Calculated properties

We ran r2SCAN meta-GGA on rhombohedral SnGe4S2Te3 (R3m) and found that its conduction-band effective mass is 0.25 m₀.